Within r2SCAN+rVV10, the reaction Ge-Ge + HF → Ge-F + H-Ge of one molecule with one Ge-Ge bond in GeSe in non-crystalline form (for one 2.55 Å bond taken as typical, between an attacked Ge with 2 Se and 2 Ge nearest neighbours and a leaving Ge with 3 Se and 1 Ge at 105°, 115° and 132° to the bond) (remark: barely checked against measurements; a learned potential made the glass; probably about 0.2 eV too low, to judge by coupled cluster on molecules) is found to have a saddle-point energy (isolated molecule + pristine glass taken as zero) of 1.24 eV and a reaction barrier measured from the molecule's most stable state beside the bond of 0.99 eV.
The reaction Si-O + H2 → Si-H + H-O of one molecule with one Si-O bond in densified non-crystalline SiO$_2$ (mean from a sample of 3 typical bonds) was studied in PBE0-D3(BJ) on r2SCAN+rVV10 geometries (remark: barely checked against measurements; the glass is a bond-switching model; probably about 0.2 eV too low, to judge by coupled cluster on molecules; at some sites a higher saddle may lie on the way), where its saddle-point energy (isolated molecule + pristine glass taken as zero) equals 2.68 eV and its reaction barrier measured from the molecule's most stable state beside the bond equals 2.54 eV.